Formula; Case; experimental value; Method; Result
chromium sulfide chloride (CrSCl); free-standing 2D crystal; -; r²SCAN+rVV10; "unit cell dimension a 3.419 Å; mean NN distance 2.380 Å; out-of-plane distance between the outermost atoms 2.736 Å"
A15 SiW₃; -; band gap = 0 eV (A15, a metal, no gap); vdW-DF3-opt1; calculated E_g 0.00 eV